DFT results

At the r2SCAN+rVV10 and r2SCAN level, Rb3SbS3 [P213] shows a frequency of the strongest IR mode of 304 cm-1, an integrated intensity of the strongest infrared absorption band of 634 km/mol, an infrared intensity sum of 1211 km/mol and a maximum polar LO phonon wavenumber of 343 cm-1.
According to r2SCAN, Ba2ScGaO5 [Imma] has a frequency of the strongest IR mode of 267 cm-1, an integrated intensity of the strongest infrared absorption band of 1309 km/mol, an infrared intensity sum of 7562 km/mol and a maximum polar LO phonon wavenumber of 817 cm-1.
According to r2SCAN+rVV10 and r2SCAN, SrLaAsS [R3m] has a frequency of the strongest IR mode of 145 cm-1, an integrated intensity of the strongest infrared absorption band of 866 km/mol, an infrared intensity sum of 1826 km/mol and a maximum polar LO phonon wavenumber of 256 cm-1.
According to r2SCAN, SrO [Pm-3m] has a frequency of the strongest IR mode of 127 cm-1, an integrated intensity of the strongest infrared absorption band of 1425 km/mol, an infrared intensity sum of 1425 km/mol and a maximum polar LO phonon wavenumber of 461 cm-1. As measured, SrO (cubic, Fm-3m) has a zone-centre LO phonon of 487 cm⁻¹.
According to r2SCAN, Li2SiF6 [P321] has a frequency of the strongest IR mode of 717 cm-1, an integrated intensity of the strongest infrared absorption band of 950 km/mol, an infrared intensity sum of 3125 km/mol and a maximum polar LO phonon wavenumber of 847 cm-1.
At the r2SCAN level, Lu2TiO5 [Pnma] shows a frequency of the strongest IR mode of 346 cm-1, an integrated intensity of the strongest infrared absorption band of 1344 km/mol, an infrared intensity sum of 7740 km/mol and a maximum polar LO phonon wavenumber of 889 cm-1.
According to r2SCAN+U and HSE06, MnTa3(PO4)6 [P1] has a frequency of the strongest IR mode of 943 cm-1, an integrated intensity of the strongest infrared absorption band of 7007 km/mol, an infrared intensity sum of 48347 km/mol and a maximum polar LO phonon wavenumber of 1296 cm-1.
At the r2SCAN+rVV10 and PBEsol+U level, V2Se9 [C2/c] shows a frequency of the strongest IR mode of 87 cm-1, an integrated intensity of the strongest infrared absorption band of 146 km/mol, an infrared intensity sum of 589 km/mol and a maximum polar LO phonon wavenumber of 345 cm-1.